Relaxed structures from a DFT study of the reaction SiH4* + Cl* → SiH3* + HCl* on Si-terminated TaSi2(10-12) precovered with 9.2 Cl per nm²

They can include metastable forms and reference structures, such as a clean host or a free molecule. Learned potentials proposed many of the starting structures, and made any amorphous part.

A slab (Cl14Si60Ta27), relaxed in rev-vdW-DF2 with the first 45 atoms held:
101
Lattice="14.3049 0 0 -4.6427 10.6756 0 0 0 25" pbc="T T F"
Si 10.787 1.638 6
Si 6.519 2.264 6.038
Si -0.298 5.197 6
Si 9.74 5.822 6.038
Si 2.923 8.755 6
Si -1.344 9.381 6.038
Si 13.721 0.529 6.488
Si 2.636 4.087 6.488
Si 5.857 7.646 6.488
Ta 8.317 0.564 6.88
Si 4.068 1.101 6.86
Ta 11.538 4.123 6.88
Si 7.289 4.66 6.86
Ta 0.454 7.681 6.88
Si 10.509 8.218 6.86
Ta 0.257 3.004 7.31
Ta 3.478 6.563 7.31
Ta 6.698 10.121 7.31
Ta 1.67 0.107 7.74
Ta 4.891 3.665 7.74
Ta 8.112 7.224 7.74
Si 9.069 3.049 7.759
Si -2.015 6.607 7.759
Si 1.205 10.166 7.759
Si 12.182 1.921 8.132
Si 1.098 5.48 8.132
Si 4.319 9.038 8.132
Si 6.761 2.045 8.581
Si 2.493 2.671 8.62
Si 9.981 5.604 8.581
Si 5.714 6.229 8.62
Si -1.103 9.162 8.581
Si 8.935 9.788 8.62
Si 9.695 0.936 9.069
Si -1.389 4.494 9.069
Si 1.831 8.053 9.069
Si 0.042 1.508 9.442
Si 3.263 5.067 9.442
Si 6.483 8.625 9.442
Ta 4.291 0.971 9.461
Ta 7.512 4.53 9.461
Ta 10.733 8.088 9.461
Ta 10.536 3.411 9.891
Ta -0.548 6.97 9.891
Ta 2.672 10.528 9.891
Ta 11.93 0.546 10.326
Si 5.056 3.435 10.317
Ta 0.847 4.067 10.296
Si 8.229 6.994 10.298
Ta 4.077 7.603 10.324
Si -2.798 10.563 10.327
Si 8.177 2.298 10.737
Si 11.341 5.881 10.685
Si 0.316 9.445 10.701
Si 2.684 2.413 11.113
Si 9.176 9.565 11.082
Si 5.917 5.969 11.228
Si 1.72 6.663 11.201
Si 4.936 10.174 11.305
Si 12.799 3.088 11.361
Si 5.739 1.298 11.74
Si 8.897 4.92 11.67
Si -2.196 8.494 11.692
Ta 3.478 4.869 11.994
Si -0.876 5.487 12.01
Ta 6.789 8.471 11.961
Ta 0.303 1.389 12.08
Si 10.33 1.944 12.069
Si 2.478 9.021 12.172
Ta 3.323 0.207 12.449
Ta 6.542 3.765 12.443
Ta 9.729 7.369 12.359
Ta 0.045 7.959 12.799
Si 7.774 10.671 12.841
Ta 8.01 0.82 12.945
Ta 11.117 4.504 12.871
Si 4.478 7.777 12.906
Si 1.16 5.337 13.105
Si 4.178 2.627 13.174
Si 7.394 6.246 13.191
Si -3.753 9.79 13.229
Si 1.864 3.044 13.642
Si 8.773 3.256 13.578
Si -2.345 6.86 13.659
Si 0.977 10.302 13.71
Cl 4.09 6.011 14.194
Si -0.767 1.93 14.375
Si 4.459 9.508 14.494
Cl 11.471 1.304 14.786
Cl 5.545 3.233 14.809
Cl -1.355 4.006 14.825
Cl -2.19 10.171 14.78
Cl 0.938 6.795 14.866
Cl 9.768 4.501 15.088
Cl 8.291 1.699 15.337
Cl 6.28 9.024 15.522
Cl 2.116 3.445 15.725
Cl 5.357 0.03 15.758
Cl -2.379 7.075 15.767
Cl 3.234 8.819 16.05
Cl -0.108 1.173 16.197
